1. single Ru adatom on Cu(100) covered by one pseudomorphic Ni layer: transition-state theory on RPBE with PBEsol's prefactor (remark: not checked against measurements; the adatom is metastable, as it's lower once it enters or rearranges the surface; the added element's arrangement is assumed; the prefactor is assumed, and may be tenfold off) rate per path of exchange with a surface atom (25 °C) 130000 s⁻¹, rate per path of exchange with a surface atom (100 °C) 4e+06 s⁻¹, rate per path of exchange with a surface atom (250 °C) 2e+08 s⁻¹, rate per path of exchange with a surface atom (400 °C) 1.8e+09 s⁻¹
2. a single Rh adatom on Rh(111) with Ag in a quarter of its top layer: transition-state theory on r2SCAN+rVV10 with PBEsol's prefactor (remark: not checked against measurements; functionals disagree on its spin; the slab's magnetism may be an artefact; the added element's arrangement is assumed; the prefactor is assumed, and may be tenfold off) rate per path of exchange with a surface atom (25 °C) 5.8e-11 s⁻¹, rate per path of exchange with a surface atom (100 °C) 2e-06 s⁻¹, rate per path of exchange with a surface atom (250 °C) 0.30 s⁻¹, rate per path of exchange with a surface atom (400 °C) 220 s⁻¹
3. isolated Ir adatom on Ir(111) with 0.25 ML of Cu substituted into the surface layer: transition-state theory on r2SCAN+rVV10 (remark: not checked against measurements; the added element's arrangement is assumed; the prefactor is assumed, and may be tenfold off) rate per path of exchange with a surface atom (25 °C) 5.3e-11 s⁻¹, rate per path of exchange with a surface atom (100 °C) 2e-06 s⁻¹, rate per path of exchange with a surface atom (250 °C) 0.32 s⁻¹, rate per path of exchange with a surface atom (400 °C) 240 s⁻¹
4. single Cu adatom on Mo(110) covered by one pseudomorphic Ru layer: transition-state theory on RPBE with r2SCAN+rVV10's prefactor (remark: not checked against measurements; the added element's arrangement is assumed; the prefactor is assumed, and may be tenfold off) rate per path of exchange with a surface atom (25 °C) 0.00031 s⁻¹, rate per path of exchange with a surface atom (100 °C) 0.53 s⁻¹, rate per path of exchange with a surface atom (250 °C) 2600 s⁻¹, rate per path of exchange with a surface atom (400 °C) 290000 s⁻¹
5. a single Ir adatom on Co(10-10): transition-state theory on RPBE (remark: the same calculation in r2SCAN+rVV10 missed its lab check on barriers; the prefactor is assumed, and may be tenfold off) rate per path of exchange with a surface atom (25 °C) 0.0042 s⁻¹, rate per path of exchange with a surface atom (100 °C) 3.9 s⁻¹, rate per path of exchange with a surface atom (250 °C) 9100 s⁻¹, rate per path of exchange with a surface atom (400 °C) 670000 s⁻¹
6. single Mo adatom on the Ta(110) surface whose outermost layer is one-quarter Al: transition-state theory on RPBE with r2SCAN+rVV10's prefactor (remark: not checked against measurements; the added element's arrangement is assumed; the prefactor is assumed, and may be tenfold off) rate per path of exchange with a surface atom (25 °C) 5e-12 s⁻¹, rate per path of exchange with a surface atom (100 °C) 3.5e-07 s⁻¹, rate per path of exchange with a surface atom (250 °C) 0.12 s⁻¹, rate per path of exchange with a surface atom (400 °C) 140 s⁻¹
7. a single Ir adatom on Ti(0001) under 3% of biaxial tension: transition-state theory on PBEsol (remark: not checked against measurements; the prefactor is assumed, and may be tenfold off) rate per path of exchange with a surface atom (25 °C) 0.0010 s⁻¹, rate per path of exchange with a surface atom (100 °C) 1.2 s⁻¹, rate per path of exchange with a surface atom (250 °C) 4100 s⁻¹, rate per path of exchange with a surface atom (400 °C) 370000 s⁻¹
8. isolated W adatom on W(110) with 0.25 ML of Mg substituted into the surface layer: transition-state theory on r2SCAN+rVV10 (remark: not checked against measurements; the added element's arrangement is assumed; the prefactor is assumed, and may be tenfold off) rate per path of exchange with a surface atom (25 °C) 1.3e-30 s⁻¹, rate per path of exchange with a surface atom (100 °C) 4.8e-22 s⁻¹, rate per path of exchange with a surface atom (250 °C) 2.9e-12 s⁻¹, rate per path of exchange with a surface atom (400 °C) 7.6e-07 s⁻¹
9. a single Mo adatom on Al(100): transition-state theory on r2SCAN+rVV10 (remark: this method missed its lab check on barriers; the adatom is metastable, as it's lower once it enters or rearranges the surface; functionals disagree on its spin; the prefactor is assumed, and may be tenfold off) rate per path of exchange with a surface atom (25 °C) 7.7e+09 s⁻¹, rate per path of exchange with a surface atom (100 °C) 3.7e+10 s⁻¹, rate per path of exchange with a surface atom (250 °C) 2.4e+11 s⁻¹